Computed values

According to DFT-PBE, intermetallic Co3Pt2Pd2 (No. 139) has a V/N of 13.6 A^3/atom.